Computed values

1. aluminium orthovanadate (AlVO4) (Cmcm): r2SCAN+rVV10 density 3.69 g/cc, atomization energy per atom 6.23 eV/atom
2. Ni2CoMo (I4/mmm): DFT (PBEsol) smallest principal value of the phonon-limited resistivity tensor at room temperature 19.64 μΩ-cm, ratio of the resistivity along the least conductive direction to that along the most conductive 2.08, resistivity due to phonon scattering at 77 K, calculated with Ziman's formula 2.65 μΩ-cm, temperature coefficient of the phonon-limited resistivity at room temperature 0.38 % per K, electron mean free time in the Drude model at room temperature 10.9 fs, unscreened plasma energy ħω_p calculated with the PBEsol functional 4.35 eV
3. LaAsTe (P2_1/m): r2SCAN+D4 theoretical lowest direct bandgap 0.54 eV
4. CsAgMgTe2 (I-4m2): r2SCAN+rVV10 atomic volume 32.9 Å3/atom
5. Ra2IBrF2 (P21/m): HSE06 hybrid DFT theoretical lowest direct bandgap 5.35 eV
6. Al3MoB8 (Fmmm): a learned potential, Reuss's bound at 300 K, on a structure that the potential relaxed and DFT didn't MLFF Reuss bound on the bulk modulus at room temperature 209.3 GPa
7. LaIrSi3 (I4mm): DFT (PBEsol) fully quasi-harmonic average linear thermal expansivity at room temperature using the PBEsol functional 8.4 ×10⁻⁶ K⁻¹, fraction of the positive thermal expansion canceled by negative-Grüneisen modes at room temperature (PBEsol) 0.0 %
8. Mg2La (P6_3/mmc): r2SCAN meta-GGA density 3.66 g/cc, formation energy with respect to competing phases 13 meV per atom, atomization energy per atom 2.59 eV/atom, DOS at the Fermi level 0.96 per eV per atom [measured: Mg2La (Fd-3m): density = 3.677 g/cm³]
9. SbSeBr (Pnma): rev-vdW-DF2 atomic volume 28.9 Å3/atom
10. PtPd2H2 (Pbam): DFT (PBEsol) theoretical electronic band gap 0.00 eV
11. BaSrH3 (P-6m2): r2SCAN meta-GGA atomic volume 18.8 Å3/atom
12. Zr3N (P6_3/mmc): PET-OMAD, Reuss's bound at 300 K (on a structure that the potential relaxed and DFT didn't) MLFF Reuss bound on the bulk modulus at room temperature 112 GPa